DFT results

MgSb$_{2}$ (001) (space group Immm, No. 71) / r²SCAN+rVV10 / surface energy per unit area: 0.48 J/m2
NaO$_{25}$Sr$_{9}$V$_{6}$ (space group P3, No. 143) / r²SCAN+U / density: 3.90 g/cc / signed distance to the hull of all other phases (positive above): 32 meV per atom
B$_{6}$GeNi$_{20}$Sn$_{2}$ (space group Fm-3m, No. 225) / r²SCAN / incompressibility: 232 GPa
KCu3Ni3Ga(P2O7)4 (space group No. 3) / r²SCAN+U / calculated band gap E$_{g}$: 1.66 eV
Co$_{3}$Ni (space group P6$_{3}$/mmc, No. 194) / r²SCAN / enthalpy of formation: -0.02 eV per atom
MnGa(PO4)2 (space group P-1), ion: H, by: interstitial, directions: 1 / r²SCAN+U (on a learned potential's structures, which DFT didn't relax again where its forces were small, with any size correction from that potential's own relaxations) / interstitial H migration barrier along the lowest-energy path: 0.22 eV
S$_{3}$Se$_{2}$SnSr$_{4}$ (space group R-3m, No. 166) / r²SCAN / rigidity modulus: 32 GPa / Young's modulus: 80 GPa
Co$_{3}$Si$_{7}$ (space group Im-3m, No. 229) / r²SCAN / incompressibility: 186 GPa
GeNb$_{2}$O$_{7}$ (space group C2, No. 5) / r²SCAN / atomic volume: 12.6 Å³/atom
Al$_{2}$CrLa$_{3}$O$_{9}$ (space group C2, No. 5) / r²SCAN / atomic volume: 11.2 Å³/atom
wadeite-type O$_{9}$Rb$_{2}$Si$_{3}$Sn / a fit to the RPA's screening (on r²SCAN's bands) / inverse screening length: 1.39 Å⁻¹
AuCu$_{3}$Zn$_{2}$ (space group C2/m, No. 12) / r²SCAN / enthalpy of formation: -0.10 eV per atom
AlHfZn$_{2}$ (221) (space group P4/mmm, No. 123) / r²SCAN / surface energy per unit area: 1.96 J/m2
As$_{3}$GeN$_{4}$Sr$_{12}$ (space group Im-3, No. 204) / r²SCAN / net magnetization: 0.00 Bohr magnetons per atom
NbCrSi (space group P-62m) / r²SCAN / enthalpy of formation: -0.46 eV per atom
Fe$_{2}$N$_{3}$Si (110) (space group Cmc2$_{1}$, No. 36) / r²SCAN / surface energy per unit area: 1.67 J/m2
AgIn5S8 (space group F-43m) / r²SCAN / ε$_{elec}$ from r2SCAN: 7.07
CoGa$_{2}$K (space group Cmme, No. 67) / r²SCAN / density: 3.77 g/cc / signed distance to the hull of all other phases (positive above): 183 meV per atom / energy of cohesion: 2.82 eV per atom / total DOS at the Fermi energy: 0.43 per eV per atom
As$_{12}$S$_{8}$Se (space group P-1, No. 2) / r²SCAN+rVV10 / density: 3.63 g/cc / signed distance to the hull of all other phases (positive above): 22 meV per atom / energy of cohesion: 3.16 eV per atom
ordered Ge$_{0.5}$Si$_{0.5}$ (011) (space group Pnma, No. 62) / r²SCAN+rVV10 / surface energy per unit area: 1.28 J/m2
Ba$_{3}$Na$_{2}$O$_{4}$ (space group P-3m1, No. 164) / HSE / calculated band gap E$_{g}$: 4.14 eV
Zn16Sn16BiAs8P23 (space group P2) / r²SCANh / enthalpy of formation: -0.26 eV per atom
CuKS$_{4}$Sc$_{2}$ (space group Cmcm, No. 63) / HSE / enthalpy of formation: -1.71 eV per atom
GeSbZr (space group P4/nmm, No. 129) / GGA-PBEsol / density: 7.69 g/cc / total DOS at the Fermi energy: 0.33 per eV per atom